{"compound": "Be5Fe", "space_group": "F-43m", "system": "+3% uniaxial strain along [001]", "method": "GGA-PBEsol", "electronic density of states near the Fermi level (within about 0.2 eV) [states/eV per atom]": 0.545, "spin polarization near the Fermi level [%]": -58.95, "highest spin magnetic moment among all atomic sites [Bohr magnetons]": 1.319, "E_MCA (positive: easy axis, negative: easy plane) [meV atom⁻¹]": 0.013, "magnetocrystalline anisotropy energy per unit volume (positive values favor an easy axis) [MJ/m³]": 0.247, "orbital magnetic moment μL of the most magnetic species [Bohr magnetons]": 0.107}
{"compound": "Ca2Ir4InSi3", "space_group": "P-4m2", "method": "r²SCAN", "electronic density of states near the Fermi level (within about 0.2 eV) [states/eV per atom]": 0.371, "VRH shear modulus G [GPa]": 50.60, "Young's modulus (Voigt–Reuss–Hill average) [GPa]": 137.0, "C11 [GPa]": 212.3, "C12 [GPa]": 125.1, "C13 [GPa]": 124.7}
{"compound": "V2CrIr2CuGa2", "space_group": "P-4m2", "system": "on the lattice of Ti2CrIr2CuGa2", "method": "GGA-PBEsol", "electronic density of states near the Fermi level (within about 0.2 eV) [states/eV per atom]": 0.557}
{"compound": "AuAsSe", "space_group": "P21/m", "system": "at 3 GPa", "method": "WC", "remark": "doubtful", "electronic density of states near the Fermi level (within about 0.2 eV) [states/eV per atom]": 0.389}
{"compound": "In2AlP3", "space_group": "I4/mmm", "system": "on the lattice of In2AlAs3", "method": "BLYP", "electronic density of states near the Fermi level (within about 0.2 eV) [states/eV per atom]": 0.549}
{"compound": "WSbBi", "space_group": "I4/mmm", "system": "+0.8% uniaxial strain along [001]", "method": "r²SCAN+rVV10", "electronic density of states near the Fermi level (within about 0.2 eV) [states/eV per atom]": 0.401, "ΔE vs. the undeformed cell [meV atom⁻¹]": 0.159, "uniaxial stress (tension positive) [GPa]": 0.442}
{"compound": "Ni5Au2Sn", "space_group": "I4/mmm", "method": "optB88-vdW", "electronic density of states near the Fermi level (within about 0.2 eV) [states/eV per atom]": 0.892}
{"compound": "LaAgAuGa2", "space_group": "P4/nmm", "system": "on the lattice of LaRhAuGa2", "method": "optPBE-vdW", "electronic density of states near the Fermi level (within about 0.2 eV) [states/eV per atom]": 0.622}
{"compound": "Fe5IrSi2", "space_group": "P-4m2", "method": "GGA-PBEsol", "electronic density of states near the Fermi level (within about 0.2 eV) [states/eV per atom]": 0.580, "spin polarization near the Fermi level [%]": -2.25, "highest spin magnetic moment among all atomic sites [Bohr magnetons]": 2.583, "E_MCA (positive: easy axis, negative: easy plane) [meV atom⁻¹]": -0.184, "magnetocrystalline anisotropy energy per unit volume (positive values favor an easy axis) [MJ/m³]": -2.616, "orbital magnetic moment μL of the most magnetic species [Bohr magnetons]": 0.033}
{"compound": "VPtAl", "space_group": "P63/mmc", "method": "AM05+SOC", "electronic density of states near the Fermi level (within about 0.2 eV) [states/eV per atom]": 1.194, "highest spin magnetic moment among all atomic sites [Bohr magnetons]": 0.295, "maximum on-site orbital magnetic moment (absolute value) [Bohr magnetons]": 0.012}
{"compound": "CuZr", "space_group": "Cm", "system": "-4.5% uniaxial strain along [001], other dimensions held", "method": "r²SCAN", "electronic density of states near the Fermi level (within about 0.2 eV) [states/eV per atom]": 0.880, "ΔE vs. the undeformed cell [meV atom⁻¹]": 20.36, "uniaxial stress (tension positive) [GPa]": -8.441}
{"compound": "Zr2C3", "space_group": "Cmcm", "system": "on the lattice of Zr2B3", "method": "r²SCAN", "electronic density of states near the Fermi level (within about 0.2 eV) [states/eV per atom]": 0.256}
{"compound": "CoIr3", "space_group": "Pm-3m", "system": "+2.4% biaxial strain in the (001) plane", "method": "GGA-PBEsol", "electronic density of states near the Fermi level (within about 0.2 eV) [states/eV per atom]": 1.499, "average band velocity magnitude at EF [10⁵ m/s]": 3.822, "ΔE vs. the undeformed cell [meV atom⁻¹]": 26.96, "average in-plane stress (σxx + σyy)/2 (tensile > 0) [GPa]": 13.05}
{"compound": "Sc2PSe", "space_group": "Pmmn", "system": "on the lattice of Sc2AsSe", "method": "GGA-PBEsol", "electronic density of states near the Fermi level (within about 0.2 eV) [states/eV per atom]": 0.351, "VRH shear modulus G [GPa]": 56.16, "Young's modulus (Voigt–Reuss–Hill average) [GPa]": 136.1, "νH": 0.211, "polycrystalline P-wave velocity [km s⁻¹]": 6.048, "transverse elastic wave velocity in the polycrystal [km s⁻¹]": 3.659}
{"compound": "CoPt3Al2", "space_group": "P4mm", "method": "r²SCAN", "electronic density of states near the Fermi level (within about 0.2 eV) [states/eV per atom]": 0.436}
{"compound": "Ti2N2Se", "space_group": "P-3m1", "system": "on the lattice of Ti2N2S", "method": "r²SCAN+D3(BJ)", "electronic density of states near the Fermi level (within about 0.2 eV) [states/eV per atom]": 0.087}
{"compound": "Pt8Cu", "space_group": "I4/mmm", "system": "on the lattice of Rh8Cu", "method": "HSE12", "electronic density of states near the Fermi level (within about 0.2 eV) [states/eV per atom]": 0.535}
{"compound": "TiCo4Pt", "space_group": "F-43m", "system": "-0.5% biaxial strain in the (111) plane", "method": "OFR2", "remark": "doubtful", "electronic density of states near the Fermi level (within about 0.2 eV) [states/eV per atom]": 1.362, "spin polarization near the Fermi level [%]": -71.96, "highest spin magnetic moment among all atomic sites [Bohr magnetons]": 1.531}
{"compound": "Ir2PtAl3", "space_group": "P4/mmm", "method": "TPSS", "electronic density of states near the Fermi level (within about 0.2 eV) [states/eV per atom]": 0.207}
{"compound": "Co3CuAl4", "space_group": "P2/m", "system": "+3.6% uniaxial strain along [001], other dimensions held", "method": "r²SCAN", "electronic density of states near the Fermi level (within about 0.2 eV) [states/eV per atom]": 0.495, "ΔE vs. the undeformed cell [meV atom⁻¹]": 14.06, "uniaxial stress (tension positive) [GPa]": 10.20}
{"compound": "VZnGa2", "space_group": "I-4m2", "method": "LAK", "electronic density of states near the Fermi level (within about 0.2 eV) [states/eV per atom]": 0.425, "average band velocity magnitude at EF [10⁵ m/s]": 4.308}
{"compound": "PtPd3Ni4", "space_group": "I4/mmm", "system": "+3% biaxial strain in the (001) plane", "method": "r²SCAN", "electronic density of states near the Fermi level (within about 0.2 eV) [states/eV per atom]": 1.151, "spin polarization near the Fermi level [%]": -77.06, "highest spin magnetic moment among all atomic sites [Bohr magnetons]": 0.898}
{"compound": "Ba2CaN2", "space_group": "I4/mmm", "method": "r²SCAN", "electronic density of states near the Fermi level (within about 0.2 eV) [states/eV per atom]": 0.818}
{"compound": "ordered Ge0.5Si3.5C", "space_group": "Imm2", "method": "DFT-LDA", "electronic density of states near the Fermi level (within about 0.2 eV) [states/eV per atom]": 0.093}
{"compound": "WPt2Se3Te3", "space_group": "Cm", "system": "at 4 GPa", "method": "HSE12s+SOC", "electronic density of states near the Fermi level (within about 0.2 eV) [states/eV per atom]": 0.345}
{"compound": "Hf2MoSe3Te3", "space_group": "P3m1", "method": "DFT-LDA", "electronic density of states near the Fermi level (within about 0.2 eV) [states/eV per atom]": 0.302}
{"compound": "CoAg", "space_group": "R-3m", "system": "at 8 GPa", "method": "r²SCAN", "electronic density of states near the Fermi level (within about 0.2 eV) [states/eV per atom]": 0.495, "average band velocity magnitude at EF [10⁵ m/s]": 5.695, "spin polarization near the Fermi level [%]": -50.19, "highest spin magnetic moment among all atomic sites [Bohr magnetons]": 2.024, "orbital magnetic moment μL of the most magnetic species [Bohr magnetons]": 0.094}
{"compound": "vanadium digermanide (VGe2)", "space_group": "P6222", "system": "+2.4% biaxial strain in the (11-20) plane", "method": "GAM", "electronic density of states near the Fermi level (within about 0.2 eV) [states/eV per atom]": 0.721, "ΔE vs. the undeformed cell [meV atom⁻¹]": 18.70, "average in-plane stress (σxx + σyy)/2 (tensile > 0) [GPa]": 8.945}
{"compound": "LaCuZnGe2", "space_group": "I-4m2", "method": "HSE", "electronic density of states near the Fermi level (within about 0.2 eV) [states/eV per atom]": 0.300}
{"compound": "MgRh5P", "space_group": "P4/mmm", "system": "on the lattice of MgPt5P", "method": "optB86b-vdW", "electronic density of states near the Fermi level (within about 0.2 eV) [states/eV per atom]": 1.140}
{"compound": "Ni4Sn3Sb", "space_group": "Cm", "method": "SG4", "electronic density of states near the Fermi level (within about 0.2 eV) [states/eV per atom]": 0.474}
{"compound": "AgCu4NiSn2", "space_group": "Pmm2", "method": "GGA-PBEsol", "electronic density of states near the Fermi level (within about 0.2 eV) [states/eV per atom]": 0.355}